{"compound": "perovskite-phase SrTiO3 with Ti and O vacancies (1 and 2, respectively, per 8 formula units)", "system": "lowest-energy config. found, stress = 0, SG P1, pseudocubic a ≤ b ≤ c", "method": "LDA", "remark": "not checked against measurements; omits the quantum motion that keeps real SrTiO3 non-polar; includes local shifts around the defects", "mean polar off-centring of titanium along the a axis [Å]": 0.037, "b component of the average Ti polar displacement [Å]": 0.061, "mean Ti polar displacement along the c axis [Å]": 0.020}
{"compound": "TiO2:Si (rutile, 1 Si_Ti in 8 f.u.)", "system": "C2 phase under (001) epitaxial strain of +2%, referred to ideal rutile axes a ≤ b", "method": "r2SCAN+rVV10", "remark": "not checked against measurements; functionals disagree on how polar it is; undoped rutile TiO2 comes out much too soft; includes local shifts around the defects", "mean polar off-centring of titanium along the a axis [Å]": 0.004, "b component of the average Ti polar displacement [Å]": 0.004, "mean Ti polar displacement along the c axis [Å]": 0.000}